r²SCAN gives tetragonal SiTi (#119) a mean density of states in a window of roughly ±0.2 eV centred on EF of 0.346 states/eV per atom and an average band velocity magnitude at EF of 4.171 10⁵ m/s. GGA-PBE gives NiO (Fm-3m) (remark: not the ground state) a mean density of states in a window of roughly ±0.2 eV centred on EF of 0.657 states/eV per atom, an average band velocity magnitude at EF of 3.456 10⁵ m/s, a spin polarization around the Fermi energy of -1.69 % and a largest single-site spin moment (m_max) of 1.292 μB. Experiment gives it an ordered moment of 1.8 μB (rock salt, for Ni, approximate).